Computed values

When a surface F atom (bonded to 3 Hf; 3.6 Å below the adsorbate-free surface's top heavy atom; one of 2 alike) beside intact adsorbed HfI4 on fluorinated monoclinic HfO2(-111), with 18.3 F per nm² (coverage 0.76 per nm²) is calculated with PBEsol ΔSCF on r2SCAN+rVV10 geometries (remark: its lab check passed, but had no case like this; the surface is metastable, as it has a lower form; at best metastable, as a reacted form is lower; a bond of the surface opens), the F 1s core ionization energy (relative to the vacuum level of the surface with no adsorbate, calibrated using one experimental peak) is 692.40 eV. When an F atom (bonded to Al of the surface; accepting an H bond from N) of reacted WF6 (split into F5H2NW (with NH2 from the slab, on N) and F (on Al)) on AlN(10-10) with 1 ML of NH2 on Al and 1 ML of H on N (1 ML = one per top-layer atom of that element) (coverage 1.08 per nm²) is calculated with r2SCAN ΔSCF on r2SCAN+rVV10 geometries (remark: its lab check passed, but had no case like this; other products may be lower), the F 1s core ionization energy (relative to the vacuum level of the surface with no adsorbate, calibrated using one experimental peak) is 689.06 eV.